First-principles data

compound, case, method, remark, ⁶⁹Ga A-tensor eigenvalue of least magnitude [MHz], ⁶⁹Ga A-tensor eigenvalue of intermediate magnitude [MHz], gallium-69 hyperfine parameter along the principal axis of strongest coupling [MHz]
gallium nitride (GaN), "F–Mg complex (F_N–Mg_Ga), charge 0, spin 1/2, about C1 symmetry, nucleus: Ga with 4 N at 1.94 to 1.95 Å, 3.14 Å from the atom with the most spin", HSE06, this charge is never the stable one; the isotropic part lacks core polarization, 68.1, 68.6, 78.3